Task: estimate the DD-RSH-CAM result for the Br<sub>Te</sub> defect in Bi<sub>3</sub>SbTe<sub>6</sub> (No. 166) (an ordered alloy, on the 3a site with 6 Bi neighbours at a mean 3.26 Å).
Answer: d<sub>NN</sub>(Br–Bi) at q = +1 3.33 Å and distance of the Br atom from the lattice site, charge +1 0.00 Å